{"formula": "orthorhombic Pd3Pt2Ag3", "sg": "No. 38", "xc": "EAM (force field)", "bulk modulus [GPa]": 163}
{"formula": "tetragonal CoAg2Al2", "sg": "No. 107", "xc": "PBEsol", "bulk modulus [GPa]": 126}